{"formula": "RhSi (rhodium silicide)", "sg": "No. 62", "case": "H bound to the Rh vacancy, hydrogen with 1 Rh and 1 Si in its coordination shell", "xc": "RPBE on rescaled r2SCAN geometries", "remark": "not checked against measurements", "binding energy of interstitial hydrogen to the vacancy excluding ZPE (positive for attraction) [eV]": 0.48, "vacancy trap binding energy for the hydrogen interstitial (attraction positive, r2SCAN ZPVE included) [eV]": 0.44}
{"formula": "AlTi2C", "sg": "No. 194", "case": "H bound to the C vacancy, H adjacent to 6 Ti", "xc": "r2SCAN+rVV10 on rescaled r2SCAN geometries", "remark": "not checked against measurements", "binding energy of interstitial hydrogen to the vacancy excluding ZPE (positive for attraction) [eV]": 0.43, "vacancy trap binding energy for the hydrogen interstitial (attraction positive, r2SCAN ZPVE included) [eV]": 0.51}
{"formula": "TaN (tantalum mononitride)", "sg": "No. 189", "case": "H bound to the Ta vacancy, lowest-energy Ta site, H coordinated by 3 Ta and 6 N", "xc": "PBEsol on rescaled r2SCAN geometries", "remark": "not checked against measurements", "binding energy of interstitial hydrogen to the vacancy excluding ZPE (positive for attraction) [eV]": 1.25, "vacancy trap binding energy for the hydrogen interstitial (attraction positive, r2SCAN ZPVE included) [eV]": 1.25}
{"formula": "AlSc", "sg": "No. 221", "case": "H bound to the Sc vacancy, hydrogen with 2 Al and 3 Sc in its coordination shell", "xc": "PBEsol on rescaled r2SCAN geometries", "remark": "not checked against measurements", "binding energy of interstitial hydrogen to the vacancy excluding ZPE (positive for attraction) [eV]": 0.07, "vacancy trap binding energy for the hydrogen interstitial (attraction positive, r2SCAN ZPVE included) [eV]": 0.05}
{"formula": "Hf", "sg": "P63/mmc", "case": "H trapped at a vacancy, H next to 3 Hf", "xc": "RPBE on rescaled r2SCAN geometries", "binding energy of interstitial hydrogen to the vacancy excluding ZPE (positive for attraction) [eV]": 0.43, "vacancy trap binding energy for the hydrogen interstitial (attraction positive, r2SCAN ZPVE included) [eV]": 0.46}
{"formula": "VN", "sg": "P-6m2", "case": "H trapped at a vacancy of N, H next to 6 V and 8 N", "xc": "r²SCAN", "remark": "not checked against measurements", "binding energy of interstitial hydrogen to the vacancy excluding ZPE (positive for attraction) [eV]": 0.96, "interstitial H–vacancy binding energy including zero-point energy (positive = attractive) [eV]": 1.09}
{"formula": "Al3Ni2", "sg": "No. 164", "case": "H bound to the Al vacancy, energetically preferred Al site, 1 Ni in the coordination shell of H", "xc": "r²SCAN", "remark": "not checked against measurements; includes the vacancy's move to another kind of site", "binding energy of interstitial hydrogen to the vacancy excluding ZPE (positive for attraction) [eV]": 0.80, "interstitial H–vacancy binding energy including zero-point energy (positive = attractive) [eV]": 0.85}
{"formula": "AlTi2N", "sg": "No. 194", "case": "H bound to the Ti vacancy, hydrogen with 1 Al and 2 Ti in its coordination shell", "xc": "RPBE on rescaled r2SCAN geometries", "remark": "not checked against measurements", "binding energy of interstitial hydrogen to the vacancy excluding ZPE (positive for attraction) [eV]": 0.38, "vacancy trap binding energy for the hydrogen interstitial (attraction positive, r2SCAN ZPVE included) [eV]": 0.36}